[r2SCAN meta-GGA] amorphous ternary oxide containing indium and zinc in a mole ratio of 2 to 1, In atom (neighbours O at 2.03, 2.08, 2.14 and 2.51 Å; H at 1.78 Å; nearest metal Zn at 2.94 Å; 1.78 Å from the defect) at an O vacancy holding one H (charge +1; as H on metal; the missing O was bonded to 3 In; nearest metals In at 2.0 Å, In at 2.3 Å, In at 3.4 Å, In at 3.6 Å and In at 3.8 Å) (remark: such values missed their lab check, which had only other elements; a learned potential made the glass): quadrupole coupling constant C_Q of ¹¹⁵In = -207 MHz, electric field gradient asymmetry parameter = 0.57
[rev-vdW-DF2] Fe 3-mer on clean Si(100) reconstructed p(2×2) with buckled dimers, most stable cluster geometry obtained, surface reaction not included (remark: the same calculation in r2SCAN+rVV10 missed its lab check; an atom lies within the surface; may include a change of the surface itself; includes the cost of raising sunken adatoms to the surface; the intact adatom is only metastable; rests on an intact structure that is metastable against reacting with the surface; the flat form isn't level): average adatom–adatom binding energy per atom of the cluster, isolated-adatom reference (positive = attractive) = 0.28 eV
[HISS] oxygen–nitrogen-vacancy complex in the vicinity of the Si(001)–Si3N4 interface, 0.3 Å from interface 1 on the amorphous Si3N4 side (remark: one site in one model; the carrier is trapped on other atoms nearby; the defect moves or rebonds away from this site; includes a wider rearrangement of the stack; its depth differs with its charge; not checked against measurements): energy change on passivation, with atoms exchanged with O2 molecules and the Fermi level at the centre of the silicon band gap (negative if energy is released) = -7.90 eV, passivation energy ΔE_pass with H2O as precursor and H2 as by-product (negative = exothermic), EF at midgap of Si = -5.14 eV
[HISS] aluminum nitride (AlN), Al-site Pd, total magnetic moment 2 μB for q = -1 and 1 μB for q = -2: offset ΔQ of the potential energy curve minima for charge states -1 and -2 = 1.30 amu^½ Å, maximum displacement of any atom between the q = -1 and q = -2 geometries = 0.11 Å
[a collision-limit estimate on ωB97M(2)//PBE0-D3(BJ)] gas-phase reaction [AlMe2(SMe)]2 → 2 AlMe2(SMe) (remark: not checked against measurements): log10 of the upper limit to the high-pressure-limit rate constant (s⁻¹) at 200 °C = 1.6, log10 of the upper limit to the high-pressure-limit rate constant (s⁻¹) at 300 °C = 4.9, log10 of the upper limit to the high-pressure-limit rate constant (s⁻¹) at 400 °C = 7.1
[LAK with a full core hole on r2SCAN geometries] amorphous In-Zn oxide (In:Zn = 1:5), O atom (neighbours Zn at 1.90 Å (which has 4 O), Zn at 1.93 Å (4 O), Zn at 1.95 Å (4 O), Zn at 1.97 Å (4 O)), defect-free, quenched sample 5, 1 eV broadening, energy scale calibrated to ZnO's measured peak (remark: such values missed their lab check; a learned potential made the glass): O K-edge onset energy (σ = 0.25 Mb) = 532.27 eV, centroid energy of the O K-edge absorption spectrum between 528 and 548 eV = 539.15 eV, energy of the 1st of 3 peaks in the oxygen K-edge X-ray absorption spectrum = 537.1 eV, position of the 2nd of 3 oxygen K-edge absorption peaks = 543.8 eV, oxygen K-edge NEXAFS peak position (3rd peak out of 3) = 546.9 eV
[ωB97M-V//ωB97X-D3(BJ)] gas-phase insertion MoHCp(CO)3 + SiCl2 → Mo(SiHCl2)Cp(CO)3 (remark: this method missed its lab check on activation energies): activation enthalpy ΔH‡ at 298 K for the singlet pathway from isolated reactants = 46.5 kJ/mol
[HISS] cassiterite (stannic oxide), Sn-site Fe, total magnetic moment 4 μB for q = 0 and 5 μB for q = -1 (remark: from an extrapolated curve; such barriers missed their lab check, and real ones can be far lower): ΔEb for hole capture, q = -1 (classical, from potential energy curves along the configuration coordinate) = 0.01 eV
[DFT (PBEsol)] nickel disilicide (NiSi2) (space group #225), fluorine atoms randomly occupying silicon lattice sites, 12.1 defects per 100 lattice sites, i.e. 18% of the Si sublattice (remark: the lattice partly rebuilt itself on relaxing; not fully relaxed): r.m.s. atomic displacement √⟨u²⟩ relative to the lattice sites = 0.55 Å, maximum principal strain relative to the perfect crystal at equal volume, in any cell, ±2 percentage points = 2.4 %
[HSE06 hybrid DFT] monoclinic zirconium oxide (space group #14), Al–Hf defect pair (Al_Zr–Hf_Zr), charge 0, spin 1/2, about C1 symmetry, nucleus: Hf with 7 O at 2.04 to 2.27 Å, part of the defect, 5.68 Å from the atom with the most spin (remark: a lower, rearranged state exists; the isotropic part lacks core polarization): A_iso(¹⁷⁷Hf) = -0.04 MHz, ¹⁷⁷Hf dipolar HFC A_dip (A∥ = A_iso + 2A_dip) = 0.01 MHz
[r2SCAN on HSE06 geometries] α-aluminium oxide, Cl–N defect pair (Cl_O–N_O), charge +1, spin 1/2, about C1 symmetry, nucleus: Al with 5 O at 1.85 to 2.00 Å and 1 N at 1.91 Å, 1.91 Å from the atom with the most spin (remark: the isotropic part lacks core polarization): isotropic ²⁷Al HFCC = -24.1 MHz, ²⁷Al anisotropic hyperfine constant b (A∥ = a + 2b) = 1.58 MHz
[rev-vdW-DF2] SiCl4 adsorbed on Si-terminated C54-TiSi2(111) precovered with 10.3 Cl per nm², 1.36 nm² cell (remark: the surface itself rearranges; the layer rearranges into a lower form than its reference; an adsorbed state may be short-lived; the layer has a lower arrangement that the search missed; may include a further rebuilding of the surface): net QTAIM charge on the adsorbate = 0.00 e, ΔΦ (after minus before adsorption) = -0.05 eV, maximum harmonic vibrational wavenumber of the adsorbate = 593 cm⁻¹
[detailed balance with unit sticking on optB88-vdW//rev-vdW-DF2] C2H6 adsorbed on Ir(100) (remark: the same calculation in rev-vdW-DF2 missed its lab check on binding energies): desorption rate constant at 200 °C, log10(k/s⁻¹) = 10.6, desorption rate constant at 300 °C, log10(k/s⁻¹) = 11.1, desorption rate constant at 400 °C, log10(k/s⁻¹) = 11.5
[LAK on r2SCAN geometries] amorphous mixed oxide of indium, gallium and zinc in the atomic proportions 2:3:1, O atom (bonded to 2 In, 1 Ga and 1 Zn; 3.79 Å from the defect) at interstitial H (charge -1; as H on metal; nearest metals Ga at 1.9 Å, In at 1.9 Å, Ga at 3.0 Å, Ga at 3.2 Å and Ga at 3.3 Å) (remark: such values missed their lab check; a learned potential made the glass; usually not the lowest form at this charge): ¹⁷O NMR quadrupolar coupling parameter C_Q = 1.40 MHz
[r2SCAN+rVV10] SF6 on bare La2O3(0001) in its hexagonal polymorph, coverage 0.83 × 10¹⁴ cm⁻², molecular state (remark: at best metastable, as a reacted form is lower in r2SCAN+rVV10): minimum F-La distance between adsorbate F and surface La = 2.94 Å, largest Δr(S–F) upon adsorption = 0.015 Å
[r2SCAN+rVV10] unsupported (001) nanosheet comprising 6 cationic layers of m-HfO2 (P21/c), 2×1 cell, bare, doped with 1 N for O and 1 F for O per 53 Å² cell, dopants in the second cation layer (remark: not checked against measurements): nitrogen dissolution energy (HF + NH3 in, H2O out) = 1.951 eV per N, change in vacuum-level offset upon doping (face nearer the dopants minus far face) = -0.43 eV
[r2SCAN meta-GGA] pentatitanium trisilicide (Ti5Si3) (space group #193), Ir diffusion via vacancies, substitutional on the Ti site, paired with V_Ti (remark: not checked against measurements): impurity–vacancy binding energy (positive if attractive) = 0.30 eV
[r2SCAN with a full core hole] amorphous mixed oxide of indium, gallium and zinc in the atomic proportions 3:2:1, O atom (neighbours Ga at 1.87 Å (which has 4 O), Zn at 1.91 Å (3 O), In at 2.18 Å (5 O), In at 2.48 Å (6 O); 2.47 Å from the defect) at an O vacancy (charge +2; the missing O was bonded to 2 In, 1 Ga and 1 Zn; nearest metals In at 2.3 Å, In at 2.3 Å, Ga at 2.3 Å, Zn at 2.4 Å and Ga at 3.6 Å), 1 eV broadening applied, energy calibrant: measured ZnO peak (remark: not checked against measurements; a learned potential made the glass; includes a lasting rearrangement of the glass): σ_peak (O K-edge absorption, 1st of 2 peaks) = 1.50 Mb, peak absorption cross section at the oxygen K edge (2nd peak out of 2) = 0.73 Mb
[HSE06 hybrid DFT] InGaZnO4 (space group P2/m), Li on Zn's site next to interstitial F, with its cations ordered, net spin 4 μB at charge +2 and 3 μB at charge +1 (remark: the same atoms are lower as another defect; from an extrapolated curve; such values missed their lab check): lattice relaxation energy in charge state +2, starting from the relaxed structure of charge state +1 = 0.79 eV, S (q = +2, from the q = +1 geometry) = 26
[HSE06 hybrid DFT] gallium(III) nitride (GaN), Ca–Mn defect pair (Ca_Ga–Mn_Ga), charge 0, spin 3/2, about Cs symmetry, nucleus: Mn with 4 N at 1.77 to 1.93 Å, part of the defect and with the most spin (remark: transition-metal guests' couplings missed their lab check; the orbital term is left out, and may be large): ⁵⁵Mn isotropic hyperfine coupling constant = -86.6 MHz, A_aniso(⁵⁵Mn) (A∥ = A_iso + 2A_aniso) = -42.1 MHz
[r2SCAN+rVV10//rev-vdW-DF2] Rh(EtCp)(chd) adsorbed on Rh(211) precovered with 11.2 H per nm², 1.78 nm² cell, chd: 1,3-cyclohexadiene (remark: the same calculation in rev-vdW-DF2 missed its lab check on clean surfaces; the slab's lower magnetic state isn't used): binding energy to the surface (negative if bound) = -3.58 eV
[HSE06 hybrid DFT] gallium(III) phosphide (GaP), Zn–Zn defect pair (Zn_Ga–Zn_Ga), charge -1, spin 1/2, about C2v symmetry, nucleus: P with 3 Ga at 2.34 to 2.36 Å and 1 Zn at 2.39 Å, 3.82 Å from the atom with the most spin, mean of 2 alike (remark: probably depends on the cell's size): spin-up minus spin-down electron count in the atom's Voronoi cell = 0.094 electrons, integrated s spin density inside the atomic PAW sphere = 0.004 electrons, p-orbital spin population in the atom's PAW sphere = 0.058 electrons
[PBEsol on rescaled r2SCAN geometries] niobium phosphide (NbP) (space group #109), freestanding (100) thin film (t = 1.84 nm), 11-layer slab (remark: functionals differ widely on its moments): density of states at the Fermi level = 0.220 states/(eV atom)
[r2SCAN meta-GGA] amorphous ternary oxide containing indium and zinc in a mole ratio of 1 to 3, Zn atom (with a share of the trapped electrons; neighbours O at 1.97, 2.09 and 2.12 Å; nearest metal In at 2.55 Å; 4.7 Å from the defect) at interstitial H (charge -1; as a hydroxyl; nearest metals In at 2.6 Å, Zn at 2.7 Å, In at 2.7 Å, Zn at 2.9 Å and Zn at 2.9 Å) (remark: not checked against measurements; a learned potential made the glass; it may ionize in a larger cell; metals trap two of the electrons, and in HSE06 such forms are almost never as stable as charge +1; includes a lasting rearrangement of the glass; without the cell's charged background, about 0.2 eV higher per unit of positive charge; with the core hole its sign may differ): initial-state contribution to the Zn 1s binding energy shift from the average over Zn atoms in the defect-free film = 1.00 eV, change in the atom's initial-state Zn 1s binding energy on introducing the defect = 0.65 eV